Computed values

ωB97X-D3(BJ) gives the transition state of the gas-phase protolysis Cu(hfac)(vtms) + HI → Cu(vtms)I + Hhfac (singlet path; Hhfac: hexafluoroacetylacetone (enol), hfac: hexafluoroacetylacetonate, vtms: vinyltrimethylsilane, SiC5H12) an interatomic distance R(Cu-O) of the cleaving bond of 2.00 Å, a breaking-bond Cu-O MBO of 0.48, an interatomic distance R(H-I) of the cleaving bond of 1.72 Å, a breaking-bond H-I MBO of 0.73, a r(Cu–I) for the bond being formed of 2.67 Å and a Mayer bond order of the forming Cu-I bond of 0.45.

ωB97X-D3(BJ) gives the product complex of the gas-phase ligand exchange Cu(acac)2 + Si2H6 → CuH(acac) + CH3C(O)CHC(CH3)OSiH2SiH3 (doublet; acac: acetylacetonate) a r_Cu–O (bond cleaved in the reaction) of 3.55 Å, a Mayer bond order for the copper–oxygen bond that undergoes cleavage in the reaction of 0.00, a r_Si–H (bond cleaved in the reaction) of 4.91 Å, a Mayer bond order for the silicon–hydrogen bond that undergoes cleavage in the reaction of 0.00, a separation of the copper and hydrogen atoms between which the reaction forms a bond of 1.52 Å and a MBO(Cu–H) for the bond formed during the reaction of 0.91.